formula & space group & case & functional & remark & result & expt. \\
\hline
ordered In$_{0.4}$Ga$_{0.6}$P & C2, No. 5 & Cd dopant on a Ga site (Cd$_{\mathrm{Ga}}$) (site 2 of 2), 11.1% Cd & HSE06 & - & computed widest DOS gap near the Fermi level E$_{F}$ 1.896 eV; computed energy of the lowest unoccupied state relative to the highest occupied state 0.000 eV & In0.4Ga0.6P (alloy, F-43m): band gap = 1.85 eV (approximate; 30-35 nm film made by In ion implantation of GaP(111) and annealing) \\
RuTlF$_{6}$(11$\bar{2}$0) surface & R$\bar{3}$m, No. 166 & 7.7 Å film & HISS & - & maximum site-projected spin moment 1.952 μ_B & - \\
Ba$_{2}$CuO$_{3}$ & Immm, No. 71 & - & PBEsol & - & volume 17 Å^3/atom & - \\
CaLaRu2Sn2 & P4mm & Bi substituting for Sn (site 2 of 2), 1 in 8 & SCAN & doubtful: it includes the strain energy of another functional's geometry & ΔE$_{sub}$ 0.4 eV & - \\
CsRbCaCl$_{4}$(1 0 0) surface & I4mm, No. 107 & 13.3 Å film & GAM & - & computed E$_{g}$^dir 4.695 eV & - \\
CoNiCuAl$_{3}$ & P4mm, No. 99 & Au dopant on a Ni site (Au$_{\mathrm{Ni}}$), 1 in 4 & r²SCAN & - & lattice parameter a 2.908 angstrom; lattice parameter c 8.779 angstrom; ⟨d⟩ from the doped site to its 8 NNs 2.606 angstrom; volume change per atom 3.158 % & - \\
Ag2PbBr4 & C2/m & - & MS2 & - & computed E$_{g}$^dir 2.741 eV & - \\
BaNiSnGe$_{2}$(1 0 0) surface & I4mm, No. 107 & 6.9 Å film & r²SCAN & - & computed bandgap 0.0 eV & - \\
Sr$_{2}$Pt$_{4}$Ga$_{3}$Bi & C222, No. 21 & Li dopant on a Ga site (Li$_{\mathrm{Ga}}$) (4-fold site), 1 in 9 & r²SCAN & - & electronic density of states near the Fermi level (within about 0.4 eV) 0.424 states/eV per atom & - \\
Ir$_{2}$RhAl$_{8}$ & - & thin film exposing the (001) face, about 11 Å thick (on the ordered crystal's own axes), with Pt for the outermost Al & PBEsol & - & E$_{vac}$ − E$_{F}$ 5.2 eV & - \\
Nb3Au2 & I4/mmm & Ca substituting for Au, 1 in 10 & LDA & - & electronic density of states near the Fermi level (within about 0.4 eV) 0.687 states/eV per atom & - \\
chalcopyrite ZnGeSb$_{2}$ & - & - & PBEsol & - & volume 28 Å^3/atom & - \\
V$_{2}$Pt$_{3}$Zn(1 1 0) surface & P4/mmm, No. 123 & 7.7 Å film & r²SCAN & - & E$_{vac}$ − E$_{F}$ 4.8 eV & - \\
Sr5Sn2 & C2/c & (001) surface, 12.6 Å film & vdW-DF-C09 & - & electronic density of states near the Fermi level (within about 0.2 eV) 0.699 states/eV per atom & - \\
WGeAs(0 1 0) surface & C2/m, No. 12 & 9.8 Å film & LDA & - & E$_{vac}$ − E$_{F}$ 5.0 eV & - \\
Ti$_{3}$VRh$_{4}$ & I4/mmm, No. 139 & - & r²SCAN & - & computed bandgap 0.0 eV & - \\